Compound; System; Functional; Remark; Binding energy of H relative to interstitial H at 5.0 Å into the amorphous SiO2, positive for bound, EF at the a-InGaZnO4 midgap [eV]; H dissociation energy to interstitial H 5.0 Å into a-SiO2, EF at the CBM of a-InGaZnO4 [eV]
boron on silicon's site with extra hydrogen near the interface of amorphous SiO2 on amorphous InGaZnO4, model 2; 3.0 Å into the amorphous SiO2 from interface 1; r2SCAN meta-GGA; "one site in one model; includes a wider rearrangement of the stack; not checked against measurements"; 1.76; 1.76